Computed values

We ran r2SCAN+rVV10 on Tl₃PO₃S (P6₃, #173) and found that its closest P–O contact distance is 1.53 Å, its closest P–S contact distance is 2.08 Å and its closest Tl–O contact distance is 2.52 Å.